Calculated properties

When Cl2 adsorbed on α-cristobalite SiO2(101) with 4.9 single silanols per nm² (coverage 0.61 per nm², intact) is calculated with r²SCAN+rVV10 (remark: this method missed its lab check), the adsorption energy (negative if bound) is -0.36 eV.
When substitutional O in diamond cubic Si (charge -1, 1 unpaired electron, O relaxed off the site, like an interstitial beside a vacancy, no free-carrier scattering) is calculated with HSE06 (partly with r²SCAN force constants) + T-matrix and Boltzmann transport (remark: the same calculation in r2SCAN missed its lab check on dopants that give free carriers; leaves out scattering by the defect's spin or reorientation; from a small supercell, whose images affect the defect strongly), the defect density threshold for 10% suppression of κ_ph at room temperature is 2.7e+18 cm⁻³ and the defect density threshold for 50% suppression of κ_ph at room temperature is 4.9e+19 cm⁻³.